Calculated properties

Formula	Symmetry	System	Theory	Remark	Lowest value of q among the stable charge states [e]
Al4Sb3As	P-43m	Ge on Al's site, an ordered alloy	HSE06	a lower state may be missing; a charge may not be stable; a further charge may be stable; this method missed its lab check	-1
Si2CN4	Aea2	Bi on Si's site	r2SCAN with HSE06 band edges	a charge may not be stable; a further charge may be stable; the carriers may be the host's own; this method missed its lab check	-3
zeta-Nb2O5	-	point defect Pt_i	r2SCAN with HSE06 band edges	a lower state may be missing; a further charge may be stable	2
tetragonal GaAlSb2	#115	point defect W_Al, an ordered alloy	DD-RSH-CAM	a charge may not be stable	-1
stibnite Sb2S3	-	point defect Ta_Sb, on the 4c site with 5 S neighbours at a mean 2.70 Å	r2SCAN+rVV10 with HSE06 band edges	a lower state may be missing; a charge may not be stable; a further charge may be stable	-2
bixbyite Sc2O3	-	point defect Ag_i	DD-RSH-CAM	a further charge may be stable; a lower state may be missing; the guest may have taken a host atom's site; this method missed its lab check	-1
CuAu-ordered GaAlAs2	P-4m2	interstitial Si, an ordered alloy	DD-RSH-CAM	a lower state may be missing; a charge may not be stable; this method missed its lab check	-2
orthorhombic Ta3N5	-	point defect Pb_Ta, on the 8f site with 6 N neighbours at a mean 2.09 Å	r2SCAN with HSE06 band edges	a charge may not be stable; a further charge may be stable; this method missed its lab check	-3
rutile MgF2	-	point defect Se_F	HSE06	a further charge may be stable; not checked against measurements	-1
tetragonal InAlP2	#115	point defect Pt_i	r2SCAN with HSE06 band edges	a lower state may be missing	0.00
In3AlAs4	P-43m	Nb on In's site, an ordered alloy	DD-RSH-CAM	-	0.00
cubic InAl3P4	#215	point defect N_i, an ordered alloy	r2SCAN with HSE06 band edges	a lower state may be missing	-1
paratellurite (TeO2)	-	point defect Zn_i	DD-RSH-CAM	a lower state may be missing; this method missed its lab check	-2
C-type La2O3	-	point defect Au_i	r2SCAN with HSE06 band edges	a lower state may be missing; the carriers may be the host's own; the guest may have taken a host atom's site; a further charge may be stable	-1
HfZrO4	P21	interstitial Ag, an ordered alloy	r2SCAN with HSE06 band edges	a further charge may be stable; a lower state may be missing; the carriers may be the host's own; the guest may have taken a host atom's site	-1
monoclinic As2Se3	#12	point defect Ag_As, on the 4i site with 6 Se neighbours at a mean 2.68 Å	HSE06	a charge may not be stable; a further charge may be stable; this method missed its lab check	-4
cubic Zn4SeS3	#215	point defect C_S, an ordered alloy	DD-RSH-CAM	a further charge may be stable	-2
luzonite Ga3AlAs4	#215	point defect Cr_Ga, an ordered alloy	r2SCAN with HSE06 band edges	a charge may not be stable; this method missed its lab check	-2
cubic MgZn3Se4	#215	point defect Rh_Mg, an ordered alloy	HSE06	-	-1
ZnTe	-	point defect Ag_i	DD-RSH-CAM	a lower state may be missing; the guest may have taken a host atom's site; this method missed its lab check	-1
monoclinic GaAl7N8	#8	point defect Li_Al, an ordered alloy, on the 2a site with 4 N neighbours at a mean 1.90 Å	HSE06	a lower state may be missing; a further charge may be stable	-2
3R-MoS2	#160	point defect I_S, on the 3a site with 3 Mo neighbours at a mean 2.40 Å	HSE06	a charge may not be stable; this method missed its lab check	-1
monoclinic ScAl7N8	#8	point defect Ar_i, an ordered alloy	HSE06	the carriers may be the host's own; a lower state may be missing; a further charge may be stable; this method missed its lab check	0.00
cubic Al8SbAs7	#216	point defect P_i, an ordered alloy	r2SCAN with HSE06 band edges	a lower state may be missing; a further charge may be stable	-1